| Compound | Space group | Case | Functional | Remark | Result |
|---|---|---|---|---|---|
| hexagonal GeO2 | - | migration of the vanadium interstitial, path: the lowest for long-range travel along one line, charge +2 | hybrid DFT (HSE06) | a rival form or path lies close; the supercell may bias an open shell's anisotropy; not checked against measurements | dE_m/dε for in-plane biaxial strain, (001) plane (ε > 0 in tension) -18 meV/%; (∂E_m/∂ε)_min over orientations, uniaxial stress along [100], tension positive -32 meV/%; largest (most positive) strain coefficient of the migration energy among orientations, under uniaxial tension along [100] 10 meV/% |
| Cu2O | Pn-3m | N migration by the interstitial mechanism, path: the lowest for long-range travel, charge +1 | hybrid DFT (HSE06) | a rival form or path lies close; the supercell may bias an open shell's anisotropy; not checked against measurements | rate of change of the diffusion barrier with equibiaxial tensile strain in the (001) plane, lowest value over orientations -15 meV/%; rate of change of the diffusion barrier with equibiaxial tensile strain in the (001) plane, highest value over orientations 54 meV/%; (∂E_m/∂ε)_min over orientations, uniaxial stress along [110], tension positive -33 meV/%; largest (most positive) strain coefficient of the migration energy among orientations, under uniaxial tension along [110] 50 meV/% |
| zircon-type ZrSiO4 | - | migration of the Fe interstitial, path: the lowest for long-range travel along one line, charge +3 | DFT (r2SCAN) | the supercell may bias an open shell's anisotropy; not checked against measurements | dE_m/dε for in-plane biaxial strain, (001) plane (ε > 0 in tension) -47 meV/%; slope of the hopping barrier versus tensile strain for uniaxial loading along [100] -22 meV/% |
| bixbyite Y2O3 | - | migration of the Ni interstitial, path: the lowest for long-range travel, charge +2 | DFT-PBEsol | the supercell may bias an open shell's anisotropy; not checked against measurements | rate of change of the diffusion barrier with equibiaxial tensile strain in the (001) plane, lowest value over orientations -47 meV/%; rate of change of the diffusion barrier with equibiaxial tensile strain in the (001) plane, highest value over orientations 13 meV/%; (∂E_m/∂ε)_min over orientations, uniaxial stress along [110], tension positive -58 meV/%; largest (most positive) strain coefficient of the migration energy among orientations, under uniaxial tension along [110] 58 meV/% |
| corundum (Al2O3) | - | migration of the Ta interstitial, path: the lowest for long-range travel along one line, charge +2 | hybrid DFT (HSE06) | a rival form or path lies close; the supercell may bias an open shell's anisotropy; not checked against measurements | dE_m/dε for in-plane biaxial strain, (001) plane (ε > 0 in tension) -46 meV/%; (∂E_m/∂ε)_min over orientations, uniaxial stress along [100], tension positive -53 meV/%; largest (most positive) strain coefficient of the migration energy among orientations, under uniaxial tension along [100] 21 meV/% |